* Zn2VAsO7 in C2/m, C2/m atomic arrangement with 0% mixed pairs: DFT (r2SCAN) (remark: doubtful: it includes the strain energy of another functional's geometry) enthalpy of formation -1.9 eV atom⁻¹
* Pb8S3Se5 in P2/m: DFT (PBEsol) enthalpy of formation -0.5 eV atom⁻¹
* TiWCoAl3 in Amm2: DFT (r2SCAN) (remark: doubtful: it includes the strain energy of another functional's geometry) enthalpy of formation -0.2 eV atom⁻¹
* ScIn2AlO6 in R3: DFT (PBE) enthalpy of formation -2.3 eV atom⁻¹